Within LAK on r²SCAN geometries, an O atom (bonded to 1 In and 3 Zn; 3.51 Å from the defect) at an O vacancy with one H 2.4 Å away (charge -1; as H on metal; the missing O was bonded to 1 In and 3 Zn; the metals nearest to the vacant site are In at 1.7 Å, Zn at 1.8 Å, Zn at 2.0 Å, Zn at 2.3 Å and In at 3.3 Å) in amorphous oxide of In and Zn in the atomic ratio 1:3 (remark: such values missed their lab check; a learned potential made the glass; it may ionize in a larger cell; metals trap two of the electrons, and in HSE06 such forms are almost never as stable as charge +1) is found to have an oxygen-17 quadrupolar coupling C_Q of 2.17 MHz. An O atom (bonded to 1 In, 1 Ga and 1 Zn; to 2 In, 1 Ga and 1 Zn without the defect; 3.19 Å from the defect) at an O vacancy (charge +2; the missing O was bonded to 2 In and 2 Ga; nearest metals Ga at 2.4 Å, In at 2.5 Å, Ga at 2.6 Å, In at 2.9 Å and In at 3.6 Å) in a-InGaZnO (In:Ga:Zn = 2:3:1) was studied in LAK on r²SCAN geometries (remark: such values missed their lab check; a learned potential made the glass), where its oxygen-17 quadrupolar coupling C_Q equals 3.62 MHz. Within HSE06 on r²SCAN geometries, an O atom (bonded to 3 In; 3.99 Å from the defect) at interstitial H (charge -1; as a hydroxyl; nearest metals In at 2.4 Å, Ga at 2.5 Å, In at 2.5 Å, In at 2.6 Å and Zn at 2.7 Å) in a-InGaZnO (In:Ga:Zn = 4:1:1) (remark: such values missed their lab check; a learned potential made the glass; it may ionize in a larger cell; metals trap two of the electrons, and in HSE06 such forms are almost never as stable as charge +1; includes a lasting rearrangement of the glass) is found to have an oxygen-17 quadrupolar coupling C_Q of 3.66 MHz. Within r²SCAN, an O atom (bonded to 3 Ga; 2.45 Å from the defect) (the higher in coupling of 2 such) at an O vacancy holding two H (charge 0; as two H on metals; the missing O was bonded to 3 Ga; nearest metals Ga at 1.9 Å, Ga at 2.2 Å, Ga at 2.6 Å, Ga at 2.7 Å and Ga at 2.9 Å) in amorphous Ga2O3 (remark: such values missed their lab check; a learned potential made the glass) is found to have an oxygen-17 quadrupolar coupling C_Q of 5.92 MHz and a η (EFG) of 0.33. Within LAK on r²SCAN geometries, an O atom (bonded to 3 Ga; 2.49 Å from the defect) at an O vacancy holding two H (charge 0; as two H on metals; the missing O was bonded to 3 Ga; nearest metals Ga at 1.7 Å, Ga at 1.9 Å, Ga at 2.0 Å, Ga at 3.2 Å and Zn at 3.2 Å) in amorphous oxide of Ga and Zn in the atomic ratio 5:1 (remark: such values missed their lab check; a learned potential made the glass; includes a lasting rearrangement of the glass) is found to have an oxygen-17 quadrupolar coupling C_Q of 5.20 MHz. An O atom (bonded to 3 In and 1 Ga; 3.33 Å from the defect) at an O vacancy holding two H (charge +2; as one H on metal and a hydroxyl; the missing O was bonded to 3 Ga; nearest metals Ga at 1.9 Å, Ga at 2.0 Å, Ga at 2.4 Å, In at 3.3 Å and Ga at 3.3 Å) in amorphous In-Ga oxide (In:Ga = 1:1) was studied in HSE06 on r²SCAN geometries (remark: such values missed their lab check; a learned potential made the glass), where its oxygen-17 quadrupolar coupling C_Q equals -2.49 MHz. An O atom (bonded to 3 Ga at 1.88 to 1.93 Å) in amorphous oxide of In and Ga in the atomic ratio 1:2 (defect-free, quenched sample 6) was studied in LAK on r²SCAN geometries (remark: such values missed their lab check; a learned potential made the glass), where its oxygen-17 quadrupolar coupling C_Q equals 5.79 MHz. An O atom (bonded to 4 In; 3.78 Å from the defect) at an O vacancy holding one H (charge -1; as H on metal; the missing O was bonded to 3 In; nearest metals In at 1.8 Å, In at 2.2 Å, In at 2.2 Å, In at 2.9 Å and In at 3.6 Å) in a-InGaZnO (In:Ga:Zn = 10:1:1) was studied in LAK on r²SCAN geometries (remark: such values missed their lab check; a learned potential made the glass; it may ionize in a larger cell; metals trap two of the electrons, and in HSE06 such forms are almost never as stable as charge +1), where its oxygen-17 quadrupolar coupling C_Q equals 2.19 MHz.